DFT results

With r2SCAN+rVV10, we obtain for Re(0001) in contact with HfO$_2$($\bar{1}$11) (baddeleyite structure) a metal–substrate distance of 1.43 angstrom. Calculations on RhO$_2$ on ZnO(10$\bar{1}$0) with r2SCAN with HSE06 band edges (remark: this method failed its lab check) yield a φ$_{Bn}$ of 0.95 eV and a φ$_{Bp}$ of 1.55 eV.